Computed values

| compound | case | theory | remark | initial-state In 1s binding-energy shift (relative to its element's mean in the defect-free film) [eV] | initial-state In 1s binding-energy shift (relative to the same atom without the defect) [eV] |
|---|---|---|---|---|---|
| amorphous In-Ga-Zn oxide (In:Ga:Zn = 2:1:1) | In atom (bonded to 5 O; 2.70 Å from the defect) at interstitial H (charge +1; as a hydroxyl; nearest metals Zn at 2.5 Å, In at 2.6 Å, In at 2.7 Å, In at 2.9 Å and In at 3.2 Å) | r2SCAN meta-GGA | not checked against measurements; a learned potential made the glass; without the cell's charged background, about 0.2 eV higher per unit of positive charge; with the core hole its sign may differ | 0.41 | 0.28 |
| In-Ga-Zn oxide (amorphous, 4:2:3 metal atomic ratio) | In atom (bonded to 5 O; 3.97 Å from the defect) at interstitial H (charge -1; as a hydroxyl; nearest metals Zn at 2.6 Å, In at 2.6 Å, In at 2.7 Å, Ga at 2.8 Å and Ga at 3.1 Å) | r2SCAN meta-GGA | not checked against measurements; a learned potential made the glass; it may ionize in a larger cell; metals trap two of the electrons, and in HSE06 such forms are almost never as stable as charge +1; without the cell's charged background, about 0.2 eV higher per unit of positive charge; with the core hole its sign may differ | -0.35 | -0.01 |
| In-Ga-Zn oxide (amorphous, 2:1:3 metal atomic ratio) | In atom (neighbours O at 2.10, 2.12, 2.16, 2.26 and 2.31 Å; nearest metal Ga at 3.10 Å; 2.56 Å from the defect) at interstitial H (charge +1; as a hydroxyl; nearest metals Ga at 2.4 Å, In at 2.6 Å, In at 2.7 Å, In at 2.8 Å and In at 3.1 Å) | r2SCAN meta-GGA | not checked against measurements; a learned potential made the glass; without the cell's charged background, about 0.2 eV higher per unit of positive charge; with the core hole its sign may differ | 0.61 | 0.30 |
| In-Ga-Zn oxide (amorphous, 10:1:1 metal atomic ratio) | In atom (bonded to 7 O; to 6 O without the defect; 3.81 Å from the defect) at an O vacancy (charge 0; the missing O was bonded to 3 In; nearest metals In at 1.9 Å, In at 2.0 Å, In at 2.3 Å, In at 3.5 Å and In at 3.8 Å) | r2SCAN meta-GGA | not checked against measurements; a learned potential made the glass; it may ionize in a larger cell; with the core hole its sign may differ | -0.10 | 0.08 |
| amorphous In-Ga-Zn oxide (In:Ga:Zn = 2:1:2) | In atom (with a share of the trapped electrons; neighbours O at 2.12, 2.19, 2.39 and 2.42 Å; nearest metal In at 3.10 Å; 1.85 Å from the defect) at an O vacancy (charge 0; the missing O was bonded to 3 In; nearest metals In at 1.8 Å, In at 1.9 Å, In at 2.5 Å, In at 3.2 Å and Zn at 3.5 Å) | r2SCAN meta-GGA | not checked against measurements; a learned potential made the glass; with the core hole its sign may differ | 0.21 | 0.15 |
| low-density non-crystalline InGaZnO₄ (mass density 5.53 g/cm³) | In atom (bonded to 4 O and 1 H; to 5 O without the defect; 1.97 Å from the defect) at an O vacancy holding one H (charge +1; as H on metal; the missing O was bonded to 4 In; nearest metals In at 2.2 Å, In at 2.3 Å, In at 2.5 Å, In at 2.5 Å and Ga at 3.5 Å) | r2SCAN meta-GGA | not checked against measurements; a learned potential made the glass; without the cell's charged background, about 0.2 eV higher per unit of positive charge; with the core hole its sign may differ | 0.86 | 0.43 |
| In-Zn-O in the amorphous phase (In:Zn at. ratio 1:1) | In atom (bonded to 6 O; 3.77 Å from the defect) at interstitial H (charge -1; as H on metal; nearest metals Zn at 1.7 Å, In at 1.8 Å, In at 3.1 Å, Zn at 3.1 Å and In at 3.3 Å) | r2SCAN meta-GGA | not checked against measurements; a learned potential made the glass; usually not the lowest form at this charge; includes a lasting rearrangement of the glass; without the cell's charged background, about 0.2 eV higher per unit of positive charge; with the core hole its sign may differ | -0.11 | 0.00 |
| amorphous In-Ga-Zn oxide (In:Ga:Zn = 2:3:1) | In atom (with a share of the trapped electrons; neighbours O at 2.13, 2.20, 2.21 and 2.32 Å; nearest metal Ga at 2.70 Å; 2.87 Å from the defect) at interstitial H (charge -1; as a hydroxyl; nearest metals Zn at 2.5 Å, Ga at 2.6 Å, In at 2.8 Å, In at 2.9 Å and In at 3.0 Å) | r2SCAN meta-GGA | not checked against measurements; a learned potential made the glass; metals trap two of the electrons, and in HSE06 such forms are almost never as stable as charge +1; includes a lasting rearrangement of the glass; without the cell's charged background, about 0.2 eV higher per unit of positive charge; with the core hole its sign may differ | 0.00 | -0.29 |